| crystal | system | theory | remark | E_max of the proposed path vs. gas-phase reactant [eV] |
|---|---|---|---|---|
| reaction Ru(EtCp)(dmpd)* → Ru(dmpd)* + (EtCp)* on Ru(10-15) precovered with 5.9 CO per nm² | 1.69 nm² cell, dmpd: 2,4-dimethylpentadienyl | RPBE//rev-vdW-DF2 | any barrier to entering the layer is left out; no saddle was found on the path; the top lies below the separated reactants or products | 0.73 |
| bond cleavage in O3* to yield O2* and O* on Ir(111) with an acetylacetonate adlayer of 1.9 ligands nm⁻² | 1.61 nm² cell, acac: acetylacetonate | RPBE//rev-vdW-DF2 | no saddle was found on the path | -1.89 |
| HCl(ad) → Cl(ad) + H(ad) on the Si-terminated Mo3Si(110) slab pre-dosed with 11.8 N per nm² | 1.35 nm² of surface per periodic cell | RPBE//rev-vdW-DF2 | the layer has a lower arrangement that the search missed; the surface itself rearranges; counts from the reactant's rearranged layer; the top may be too high, as its layer is in a higher form than the reactant's; may include a further rebuilding of the surface; the barrier may be far too high, as the top wasn't joined to the reactant; any barrier to entering the layer is left out; no saddle, as the path falls straight to the products | 0.52 |
| the reaction SiH2I2* → SiH2I* + I* on Si-terminated C54-TiSi2(111) precovered with 4.4 CH3CH(CH3)O per nm² | 1.36 nm² cell | optB88-vdW//rev-vdW-DF2 | the same calculation in rev-vdW-DF2 missed its lab check on clean surfaces' barriers; the layer has a lower arrangement that the search missed; the surface itself rearranges; counts from the reactant's rearranged layer; the top may be too high, as its layer is in a higher form than the reactant's; the search may have missed a lower arrangement of the layer; getting through the layer probably has a higher barrier; no saddle, and the path may rise further | 0.69 |
| reaction Al(C2H5)3* → Al(C2H5)2* + C2H5* on Al-terminated RuAl(100) precovered with 2.5 (EtCp) per nm² | 1.61 nm² of surface per periodic cell | RPBE//rev-vdW-DF2 | the barrier may be far too high, as the path may not begin at the reactant's lowest pose; the layer rearranges into a higher form than its reference, and a lower one may exist; the search may have missed a lower arrangement of the layer; any barrier to entering the layer is left out; no saddle, and the path may rise further | 2.04 |
| reaction AlH3(N(CH3)3)* → AlH3* + N(CH3)3* on Al/Co-terminated CoAl(110) precovered with 6.6 Cl per nm² | 0.91 nm² of surface per periodic cell | RPBE//rev-vdW-DF2 | no saddle was found on the path | -0.90 |
| SiH3OC(CH3)(CHC(CH3)(O))(a) → SiH2OC(CH3)(CHC(CH3)(O))(a) + H(a) on rhodium(100) | - | rev-vdW-DF2 | this method missed its lab check; it probably has a faster way to split; no saddle, as the path falls straight to the products; a reactant or product has no intact minimum; further bonds break past the saddle | -1.05 |
| elementary step SiBr4* + * → SiBr3* + Br* on Mo(111) | - | r²SCAN+rVV10//rev-vdW-DF2 | the same calculation in rev-vdW-DF2 missed its lab check; it probably has a faster way to split; no saddle, as the path falls straight to the products; a reactant or product has no intact minimum; further bonds break past the saddle | -0.68 |
| SiH2Cl2* → SiHCl2* + H* over Si-terminated NbSi2(10-12) in the presence of 7.8 CH3 per nm² | 1.53 nm² of surface per periodic cell | RPBE//rev-vdW-DF2 | the surface itself rearranges; the layer rearranges into a higher form than its reference, and a lower one may exist; may include a further rebuilding of the surface; the barrier may be far too high, as the top wasn't joined to the reactant; any barrier to entering the layer is left out; no saddle, as the path falls straight to the products | 1.96 |
| reaction RuCl2(CO)3* → RuCl(CO)3* + Cl* on Ru/Si-terminated CsCl-type RuSi(110) with 16.5 Ru per nm² preadsorbed | 0.97 nm² of surface per periodic cell | RPBE//rev-vdW-DF2 | the program warned about an electronic state; no saddle, as the path falls straight to the products; further bonds break past the saddle | -3.66 |
| reaction Al(CH3)2(Cp)* → Al(CH3)2* + (Cp)* on Al-terminated NiAl(100) | - | optB88-vdW//rev-vdW-DF2 | the same calculation in rev-vdW-DF2 missed its lab check; no saddle was found on the path | -2.60 |
| the reaction Si2H6* → 2 SiH3* on Si-terminated TaSi2(10-12) precovered with 6.5 I per nm² | 1.53 nm² cell | optB88-vdW//rev-vdW-DF2 | the same calculation in rev-vdW-DF2 missed its lab check on clean surfaces' barriers; the surface itself rearranges; the layer rearranges into a higher form than its reference, and a lower one may exist; the search may have missed a lower arrangement of the layer; any barrier to entering the layer is left out; no saddle, and the path may rise further | 1.47 |